formula  case  method  remark  C_Q(⁷¹Ga) [MHz]
amorphous oxide of In and Ga in the atomic ratio 1:5  Ga atom (bonded to 4 O; 3.60 Å from the defect) at an O vacancy holding one H (charge -1; as H on metal; the missing O was bonded to 1 In and 2 Ga; nearest metals Ga at 1.8 Å, In at 2.1 Å, Ga at 2.1 Å, Ga at 3.4 Å and Ga at 3.6 Å)  LAK on r2SCAN geometries  such values missed their lab check; a learned potential made the glass; metals trap two of the electrons, and in HSE06 such forms are almost never as stable as charge +1  23.1
amorphous Ga-Zn oxide (Ga:Zn = 2:1)  Ga atom (bonded to 4 O at 1.83 to 1.91 Å), defect-free, quenched sample 3  HSE06 on r2SCAN geometries  such values missed their lab check; a learned potential made the glass; the sign means little, as η is near 1  -15.8
amorphous oxide of Ga and Zn in the atomic ratio 5:1  Ga atom (bonded to 5 O; 2.90 Å from the defect) at an O vacancy holding two H (charge +2; as one H on metal and a hydroxyl; the missing O was bonded to 3 Ga; nearest metals Ga at 1.8 Å, Ga at 2.0 Å, Ga at 2.2 Å, Ga at 3.1 Å and Zn at 3.6 Å)  LAK on r2SCAN geometries  such values missed their lab check; a learned potential made the glass  20.8
In-Ga-Zn oxide (amorphous, 1:4:1 metal atomic ratio)  Ga atom (bonded to 5 O; 2.80 Å from the defect) at an O vacancy holding two H (charge +2; as one H on metal and a hydroxyl; the missing O was bonded to 1 In, 1 Ga and 1 Zn; nearest metals Ga at 2.0 Å, In at 2.2 Å, Zn at 2.2 Å, Ga at 3.2 Å and Ga at 3.8 Å)  HSE06 on r2SCAN geometries  such values missed their lab check; a learned potential made the glass  18.0